LAK on r2SCAN geometries predicts that an O atom (neighbours Ga at 1.90 Å (which has 4 O), Zn at 2.02 Å (5 O), Zn at 2.07 Å (4 O), Zn at 2.10 Å (5 O); 3.96 Å from the defect) at an O vacancy (charge 0; the missing O was bonded to 1 In, 1 Ga and 1 Zn; nearest metals Ga at 1.4 Å, Zn at 1.5 Å, In at 2.8 Å, Ga at 3.3 Å and Zn at 3.5 Å) in amorphous indium gallium zinc oxide with an atomic ratio of In:Ga:Zn = 1:1:4 (remark: such values missed their lab check; a learned potential made the glass) has a ¹⁷O quadrupolar coupling constant C_Q of 2.00 MHz and a η (EFG) of 0.67.

r2SCAN predicts that a Zn atom (bonded to 4 O; to 5 O without the defect; 3.87 Å from the defect) at interstitial H (charge -1; as a hydroxyl; nearest metals Zn at 2.7 Å, Ga at 2.7 Å, Zn at 2.7 Å, In at 2.8 Å and In at 3.0 Å) in amorphous In-Ga-Zn oxide (In:Ga:Zn = 4:2:3) (remark: such values missed their lab check; a learned potential made the glass; metals trap two of the electrons, and in HSE06 such forms are almost never as stable as charge +1; includes a lasting rearrangement of the glass) has a zinc-67 quadrupolar coupling C_Q of 15.8 MHz and a η (EFG) of 0.56.

r2SCAN predicts that an O atom (bonded to 2 Ga and 1 Zn; to 1 In, 2 Ga and 1 Zn without the defect; 2.02 Å from the defect) at interstitial H (charge -1; as a hydroxyl; nearest metals Ga at 2.4 Å, Zn at 2.5 Å, Zn at 2.5 Å, In at 2.6 Å and Ga at 2.8 Å) in amorphous indium gallium zinc oxide with an atomic ratio of In:Ga:Zn = 1:2:1 (remark: not checked against measurements; a learned potential made the glass; metals trap two of the electrons, and in HSE06 such forms are almost never as stable as charge +1; without the cell's charged background, about 0.2 eV higher per unit of positive charge; with the core hole its sign may differ) has an O 1s binding energy shift without final-state effects, relative to the O average in the defect-free film of 0.21 eV and an initial-state oxygen 1s core-electron binding energy minus that of the same atom without the defect of -0.21 eV.

PBEsol on r2SCAN geometries gives the extrinsic-type stacking fault on the (111) plane of ZnTe in F$\bar{4}$3m (remark: not checked against measurements) a fault energy per unit area of 21.0 mJ/m².

PBEsol predicts that Mo in Im$\bar{3}$m (under uniaxial tension along [211], all other stress components relaxed) has a true stress at 1% elongation of 3.01 GPa, a true stress at 2.5% elongation of 7.14 GPa, a true stress at 5% elongation of 13.1 GPa, a true stress at 7.5% elongation of 17.9 GPa, a true stress at 10% elongation of 21.8 GPa and a true stress at 12.5% elongation of 24.3 GPa.

harmonic transition-state theory on optB88-vdW//rev-vdW-DF2 gives CH$_{3}$F_ads → CH$_{3}$_ads + F_ads on aluminum-terminated RuAl(100) (remark: the same calculation in rev-vdW-DF2 missed its lab check on barriers; a structure isn't fully relaxed) a decadic logarithm of the forward rate coefficient in s⁻¹ at 200 °C of 11.0, a decadic logarithm of the forward rate coefficient in s⁻¹ at 300 °C of 11.4, a decadic logarithm of the forward rate coefficient in s⁻¹ at 400 °C of 11.6, a 300 °C reverse rate constant per site at unit coverages, log10(k/s⁻¹) of -14.3 and a log10 of the reactive sticking probability at 300 °C of -0.8.

DD-PBE0 on HSE06 geometries predicts that Fe on Hf's site in HfZrO4 in Pc (polar orthorhombic phase, Hf and Zr in alternate (001) planes, charge 0, spin 3, about C1 symmetry, nucleus: O with 2 Zr at 2.02 to 2.15 Å and 1 Fe at 2.03 Å, 2.03 Å from the atom with the most spin) (remark: a lower, rearranged state exists; the sign means little, as η is near 1) has a quadrupolar coupling constant χ of oxygen-17 of -2.06 MHz.

r2SCAN predicts that an O atom (bonded to 2 Ga and 1 Zn; 3.86 Å from the defect) at an O vacancy holding two H (charge +2; as one H on metal and a hydroxyl; the missing O was bonded to 2 In and 2 Zn; nearest metals Zn at 1.9 Å, Zn at 2.0 Å, In at 2.3 Å, In at 2.7 Å and Ga at 3.5 Å) in low-density amorphous structure of InGaZnO$_{4}$ at 5.24 grams per cubic centimetre (remark: not checked against measurements; a learned potential made the glass; without the cell's charged background, about 0.2 eV higher per unit of positive charge; with the core hole its sign may differ) has an O 1s binding energy shift without final-state effects, relative to the O average in the defect-free film of 0.57 eV and an initial-state oxygen 1s core-electron binding energy minus that of the same atom without the defect of -0.14 eV.

binary-encounter-Bethe (BEB) theory on Hartree-Fock orbitals with an ωB97M-V threshold predicts that gaseous Te(iPr)F (name: fluoro(isopropyl)tellurium) (remark: not checked against measurements) has an electron collisional ionisation rate coefficient in a Maxwellian plasma with kT_e = 2 eV of 6.3e-16 m³/s, an electron collisional ionisation rate coefficient in a Maxwellian plasma with kT_e = 3 eV of 3.8e-15 m³/s, an electron collisional ionisation rate coefficient in a Maxwellian plasma with kT_e = 5 eV of 2.1e-14 m³/s and an electron collisional ionisation rate coefficient in a Maxwellian plasma with kT_e = 10 eV of 9.6e-14 m³/s.

ωB97X-D3(BJ) predicts that gaseous Fe(OH) (name: hydroxoiron) (remark: a ground state's spin is unsure) has a mode 1 harmonic frequency (3 modes sorted low to high) of 370 cm⁻¹, a mode 2 harmonic frequency (3 modes sorted low to high) of 693 cm⁻¹ and a mode 3 harmonic frequency (3 modes sorted low to high) of 3955 cm⁻¹.

transition-state theory on ωB97M-V//r2SCAN+rVV10 predicts that bis(ethylcyclopentadienyl)ruthenium adsorbed on a full inhibitor layer of HCOOH (bound by HCOOH + OH* → CHO2* + H2O; 1.4 per nm²), less one molecule per cell, on methylated amorphous SiO2 (a model of SiOCH), with 2.8 Si-CH3 and 1.4 OH per nm² (1.45 nm² cell, gas at 10 Pa) (remark: not checked against measurements; one patch of a glass that a learned potential made; the slab may have a lower form; with estimated vibrations) has a log₁₀ of the equilibrium fractional surface coverage of the undissociated molecule at 250 °C, reactions excluded of -8.1.

optB86b-vdW on r2SCAN geometries gives vacancy-mediated Cu diffusion in NbC in Fm$\bar{3}$m (substitutional on the Nb site, paired with V_Nb) (remark: not checked against measurements) an E$_{b}$(solute–vacancy), with E$_{b}$ > 0 for attraction of -0.04 eV.

r2SCAN gives an O atom (bonded to 4 Zn; 2.97 Å from the defect) at an O vacancy holding one H (charge +1; as H on metal; the missing O was bonded to 4 Zn; nearest metals Zn at 1.8 Å, Zn at 1.8 Å, Zn at 2.4 Å, Zn at 2.9 Å and Zn at 3.1 Å) in amorphous indium-zinc oxide (1:5 In:Zn) (remark: such values missed their lab check; a learned potential made the glass; the sign means little, as η is near 1) a ¹⁷O quadrupolar coupling constant C_Q of -1.76 MHz and a η (EFG) of 0.97.

optB88-vdW//rev-vdW-DF2 predicts that loss of one F atom from adsorbed SiF$_{2}$N(CH$_{3}$)$_{2}$ to the surface, forming SiFN(CH$_{3}$)$_{2}$* and F*, on Si-terminated WSi$_{2}$(112) in the tetragonal phase (remark: the same calculation in rev-vdW-DF2 missed its lab check) has an E$_{a}$ from the adsorbed reactant of 0.72 eV.

rev-vdW-DF2 gives the reaction Rh(acac)(CO)2* → Rh(CH3C(O)CHC(CH2)O)(CO)2* + H* on Rh(111) precovered with 5.1 O per nm² (1.57 nm² cell, acac: acetylacetonate) a d$_{TS}$(C-H), breaking bond of 1.46 Å, a transition-state imaginary-mode wavenumber with immobile slab atoms, sign dropped of 742 cm⁻¹, a Q$_{ads}$^TS (Bader, net) of -0.12 e and an E$_{ZPE}$(TS) − E$_{ZPE}$(IS) of -0.15 eV.

r2SCAN gives the Fd-3m silicon host with thallium impurities at 3.12% occupancy of the Si site (1.5×10²¹ cm⁻³) (periodic dopants in charge state q = 0, undoped lattice parameters from r2SCAN, w/o SOC) (remark: the same calculation in HSE06 missed its lab check) a calculated doping-induced band gap change between the host-like band edges of -0.252 eV.